First-principles data

At the MACE-MPA-0 (machine-learned potential) level, a neutral vacant Ta site in HfTaC<sub>2</sub> (R-3m) (28-atom simulation cell, with respect to the elemental phases) shows a defect formation energy of 5.8 eV. At the MACE-MPA-0 (machine-learned potential) level, a neutral As interstitial in Ba<sub>4</sub>As<sub>2</sub>ClI (P2/m) (32-atom simulation cell, with respect to the elemental phases) shows a defect formation energy of 0.5 eV. At the r2SCAN+rVV10 level, a neutral vacant Sn site (site 2 of 3) in Sr<sub>2</sub>PdNi<sub>3</sub>Sn<sub>4</sub> (P-4m2) (30-atom simulation cell, with respect to the elemental phases) (remark: doubtful: it includes the strain energy of another functional's geometry) shows a defect formation energy of 2.4 eV. According to PET-OMat-S (machine-learned potential), a neutral vacant Ga site in Ti<sub>5</sub>GaSb<sub>2</sub> (I4/mcm) (32-atom simulation cell, with respect to the elemental phases) has a defect formation energy of 2.8 eV. At the SevenNet-l3i5 (machine-learned potential) level, a neutral Rh-on-Ti antisite in TiRhCu<sub>2</sub> (P4/mmm) (32-atom simulation cell, with respect to the elemental phases) shows a defect formation energy of 1.4 eV. At the HSE level, a neutral Pt vacancy (14-fold site) in Pt3Ni5GeSi3 (Pm) (24-atom cell, from the pure elements) (remark: doubtful: it includes the strain energy of another functional's geometry) shows a defect formation energy of 1.9 eV. At the r²SCAN level, a neutral Cl interstitial in CsRbK<sub>2</sub>Cl<sub>4</sub> (P2/m) (32-atom simulation cell, with respect to the elemental phases) shows a defect formation energy of 0.9 eV. At the r2SCAN+rVV10 level, a neutral vacant Mo site (site 1 of 3) in TaMo<sub>3</sub>Se<sub>7</sub>Te (P3m1) (36-atom simulation cell, with respect to the elemental phases) shows a defect formation energy of 4.2 eV. According to MACE-MPA-0 (machine-learned potential), a neutral C-on-N antisite (site 2 of 3) in Hf<sub>5</sub>ZrC<sub>3</sub>N<sub>3</sub> (P3m1) (36-atom simulation cell, with respect to the elemental phases) has a defect formation energy of 1.4 eV. According to r²SCAN, a neutral Hf-on-Cu antisite in HfCu4Zn (F-43m) (24-atom cell, from the pure elements) has a defect formation energy of 2.4 eV. According to GGA-PBEsol, neutral C in an interstitial position in Nb<sub>3</sub>Ru<sub>5</sub>Co<sub>2</sub>Ag<sub>2</sub> (Pm) (24-atom simulation cell, with respect to the elemental phases) has a defect formation energy of 0.3 eV. At the r²SCAN level, a neutral Ge-on-In antisite (5-fold site) in In<sub>3</sub>GeO<sub>6</sub> (Cmc2<sub>1</sub>) (40-atom simulation cell, with respect to the elemental phases) shows a defect formation energy of 0.8 eV. At the N12 level, neutral H in an interstitial position in 2H-vanadium(IV) selenide (24-atom supercell, V-rich conditions) (remark: doubtful: it includes the strain energy of another functional's geometry) shows a defect formation energy of -0.2 eV. At the GGA-PBEsol level, neutral H in an interstitial position in ScAl<sub>5</sub>N<sub>6</sub> (P-4m2) (48-atom simulation cell, with respect to the elemental phases) shows a defect formation energy of 1.4 eV. At the DFT-LDA level, a neutral vacant Ta site in Ta<sub>2</sub>Nb<sub>5</sub> (I4/mmm) (35-atom supercell, Nb-rich conditions) (remark: doubtful: it includes the strain energy of another functional's geometry) shows a defect formation energy of 3.7 eV. According to HSE, a neutral vacant As site (next to 3 Os and 6 Zr) in ZrOsAs (P31m) (27-atom simulation cell, with respect to the elemental phases) (remark: doubtful: it includes the strain energy of another functional's geometry) has a defect formation energy of 3.6 eV. At the HSE level, a neutral W-on-Mo antisite in ordered W<sub>0.875</sub>Mo<sub>0.125</sub> (Im-3m) (32-atom supercell, Mo-rich conditions) (remark: doubtful: it includes the strain energy of another functional's geometry) shows a defect formation energy of 0.0 eV. At the GGA-PBEsol level, neutral Ar in an interstitial position in SrNiTeO<sub>6</sub> (P312) (27-atom simulation cell, with respect to the elemental phases) shows a defect formation energy of 3.7 eV. At the SOGGA level, neutral C in an interstitial position in HfZn<sub>8</sub> (I4/mmm) (27-atom supercell, Hf-rich conditions) (remark: doubtful: it includes the strain energy of another functional's geometry) shows a defect formation energy of 1.3 eV. At the GGA-PBEsol level, a neutral Ta vacancy in TaAl (P63/mmc) (36-atom cell, Ta-rich) shows a defect formation energy of 3.4 eV. At the rVV10 level, a neutral W-on-Li antisite in Li<sub>2</sub>WF<sub>6</sub> (P-31m) (27-atom simulation cell, with respect to the elemental phases) (remark: doubtful: it includes the strain energy of another functional's geometry) shows a defect formation energy of 9.1 eV. At the DFT-LDA level, a neutral vacant Se site (site 2 of 2) in CsAg<sub>3</sub>Se<sub>2</sub> (C2/m) (36-atom simulation cell, with respect to the elemental phases) (remark: doubtful: it includes the strain energy of another functional's geometry) shows a defect formation energy of 1.9 eV. At the PET-OMat-S (machine-learned potential) level, a neutral vacant Mg site (next to 12 Mg) in Mg<sub>14</sub>NbBi (P-6m2) (48-atom simulation cell, with respect to the elemental phases) shows a defect formation energy of 0.6 eV. According to r2SCAN+SOC, a neutral vacant Ir site (site 2 of 2) in VMoIr<sub>6</sub> (P-6m2) (24-atom simulation cell, with respect to the elemental phases) (remark: doubtful: it includes the strain energy of another functional's geometry) has a defect formation energy of 2.7 eV. According to GGA-PBEsol, a neutral vacant Sc site in ScPdIn<sub>5</sub> (P4/mmm) (28-atom simulation cell, with respect to the elemental phases) (remark: doubtful) has a defect formation energy of 1.3 eV. At the LAK level, a neutral vacant Se site (next to 1 Sn and 2 Ti) in a sheet of ZrTi<sub>2</sub>SnSe<sub>8</sub> (24-atom simulation cell, with respect to the elemental phases) (remark: doubtful: it includes the strain energy of another functional's geometry) shows a defect formation energy of 0.9 eV. At the AM05 level, a neutral Ba interstitial in BaIrPdO<sub>6</sub> (P312) (27-atom simulation cell, with respect to the elemental phases) (remark: doubtful: it includes the strain energy of another functional's geometry) shows a defect formation energy of -3.6 eV. According to HSE06+D3(BJ), a neutral vacant S site in TiPt<sub>2</sub>S<sub>2</sub>Se<sub>4</sub> (P-3m1) (36-atom simulation cell, with respect to the elemental phases) (remark: doubtful: it includes the strain energy of another functional's geometry) has a defect formation energy of 2.9 eV. At the rMS-RPBEl level, a neutral Mo vacancy (14-fold site) in Nb3WMo4 (P4/mmm) (32-atom cell, from the pure elements) (remark: doubtful: it includes the strain energy of another functional's geometry) shows a defect formation energy of 3.9 eV. According to r²SCAN, a neutral O vacancy (next to 2 Cr and 1 Mn) in MnCr2TeO8 (Cmmm) (24-atom cell, from the pure elements) (remark: not the ground state; doubtful: it includes the strain energy of another functional's geometry) has a defect formation energy of 4.1 eV. At the r2SCAN+rVV10 level, a neutral Mn-on-Pd antisite (4-fold site) in Ca2MnPd3As4 (P-4m2) (30-atom cell, from the pure elements) (remark: doubtful: it includes the strain energy of another functional's geometry) shows a defect formation energy of 0.3 eV. At the HSE level, a neutral Al interstitial in LiAlSi<sub>2</sub>O<sub>6</sub> (C222) (40-atom simulation cell, with respect to the elemental phases) shows a defect formation energy of 4.4 eV.